Calculated properties

Lu6Mn23 [Fm-3m] / r²SCAN / formation energy from the elements: -0.1 eV atom⁻¹